First-principles data

Calculations on monoclinic Y₂Sc₂InN₅ (C2/m, No. 12) with GGA-PBE yield a calculated min. direct gap of 1.288 eV.

Calculations on BaSrTi2O6 (P4/mmm) (-1.6% uniaxial strain along [110]) with CHGNet 0.3.0 (machine-learned potential) yield a strain-induced change in total energy of 2.257 meV atom⁻¹ and a stress along the uniaxial loading direction (positive for tension) of -3.640 GPa.